Simulation summary

We ran DFT (r2SCAN) on Ca2 Ga1 O5 Rh1 [Cmc2_1, #36] and found that its volume per atom is 11.7 Å³ per atom.
When La4 Pt1 Sn3 [Pmm2, #25] is calculated with DFT (r2SCAN), the bulk resistivity times mean free path along the axis where the product is largest is 92.1 ×10⁻¹⁶ Ω m² and the transport spin polarization P_t is 5 %.
We ran r2SCAN+rVV10 on Ag1 F5 Te1 [Pnma, #62] and found that its conduction-band mass along the layers is 1.2 mₑ, its electron effective mass m_n* (density of states) is 1.2 mₑ, its effective DOS N_c (T = 300 K) is 3.1e+19 per cm³, its energy separation between the two lowest conduction bands is 0.07 eV, its m_h* is 9.3 mₑ and its intralayer hole effective mass is 6.2 mₑ.
We ran DFT (r2SCAN) on Ag5Al [P2/m] and found that its silver 4d density of states at the Fermi energy per eV per silver atom is 0.043 and its aluminum 3p density of states at the Fermi energy per eV per aluminum atom is 0.42.
When Cr1 Rh3 [Pm-3m, #221] is calculated with DFT (r2SCAN), the total magnetic moment per atom is 0.00 Bohr magnetons per atom.
When Ge1 O6 Te1 Zn1 [P-31c, #163] is calculated with r2SCAN with spin–orbit coupling, the valence-band spin splitting is 0.00 meV, the valence-band spin-splitting strength α_v is 0.00 eV Å, the magnitude of the conduction-band spin splitting is 0.00 meV and the k-linear conduction-band spin-splitting coefficient is 0.00 eV Å.
We ran DFT (r2SCAN) on Rh3 Sc1 Zn2 [P-3m1, #164] and found that its Re(ε) at 633 nm is 0.24 and its imaginary permittivity ε″ at 633 nm is 18.
We ran DFT (r2SCAN) on Pd5 Pt2 Ta1 [Pbam, #55] and found that its Ta 5d electron count per atom (filled states) is 3.6, its occupied Ta 5d band center relative to the Fermi level is -3.66 eV, its Pd 4d electron count per atom (filled states) is 9.3, its occupied Pd 4d band center relative to the Fermi level is -2.93 eV, its Pt 5d electron count per atom (filled states) is 9.0 and its occupied Pt 5d band center relative to the Fermi level is -3.37 eV.